N12-SX predicts that substitutional Co on the Si site in C40 chromium disilicide (1 in 18) (remark: doubtful: the run may have ended in a false, metastable or unconverged electronic or spin state) has a net μ$_{spin}$ per cell of 3 Bohr magnetons and a largest local spin magnetic moment μ$_{spin}$ of 1.194 Bohr magnetons.
TASK gives O substituting for F (site 2 of 3) in CsY2F7 (Cmmm) (1 in 21) a net μ$_{spin}$ per cell of 0.997 Bohr magnetons and a largest local spin magnetic moment μ$_{spin}$ of 0.786 Bohr magnetons.
r2SCAN gives a neutral Ga monovacancy (site 1 of 4) in As$_2$Ga$_3$Sb (R3) (24-atom cell) (remark: doubtful) a net μ$_{spin}$ per cell of 0.260 Bohr magnetons and a largest local spin magnetic moment μ$_{spin}$ of 0.052 Bohr magnetons.
EV93 gives substitutional Rh on the Mg site in antifluorite dimagnesium carbide (2.5% Rh) (remark: doubtful: the cell's symmetry or starting geometry may have kept it from a lower structure) a net μ$_{spin}$ per cell of 2.992 Bohr magnetons and a largest local spin magnetic moment μ$_{spin}$ of 1.132 Bohr magnetons.
r2SCAN+D3(BJ)-ATM gives a neutral interstitial F atom in CsGeIO$_6$ (P312) (27-atom cell) a net μ$_{spin}$ per cell of 1 Bohr magnetons and a largest local spin magnetic moment μ$_{spin}$ of 0.607 Bohr magnetons.
PBEsol predicts that a neutral Pd monovacancy (next to 3 Cu, 1 Ni and 8 Pd) in CuNiPd$_6$ (C2/m) (32-atom cell) (remark: doubtful) has a net μ$_{spin}$ per cell of 8.627 Bohr magnetons.
mTASK predicts that substitutional Te on the Al site in B3 aluminium phosphide (6.25% Te) (remark: doubtful: the moment doesn't fit the electron count, so bands are partly filled on this k-mesh) has a net μ$_{spin}$ per cell of 0.766 Bohr magnetons and a largest local spin magnetic moment μ$_{spin}$ of 0.186 Bohr magnetons.
PBEsol0 gives substitutional Rh on the W site in scheelite calcium tungsten oxide (25% Rh) a net μ$_{spin}$ per cell of 1 Bohr magnetons.
r2SCAN+rVV10 gives substitutional Ge on the Al site in AlCr$_5$ (Cmmm) (1 in 4) (remark: doubtful) a net μ$_{spin}$ per cell of 11 Bohr magnetons and a largest local spin magnetic moment μ$_{spin}$ of 2.628 Bohr magnetons.
PBEsol predicts that a neutral Ba monovacancy (23-fold site) in Ba$_3$Ge$_2$MnO$_8$ (P$\bar{3}$m1) (28-atom cell) has a net μ$_{spin}$ per cell of 8 Bohr magnetons and a largest local spin magnetic moment μ$_{spin}$ of 3.423 Bohr magnetons.
PBEsol gives S substituting for F in InCdGaF6 (P312) (1 in 18) a net μ$_{spin}$ per cell of 1 Bohr magnetons.
mBEEF predicts that Bi substituting for Sn in Al2SnWO8 (Cm) (1 in 4) has a net μ$_{spin}$ per cell of 1.001 Bohr magnetons and a largest local spin magnetic moment μ$_{spin}$ of 0.222 Bohr magnetons.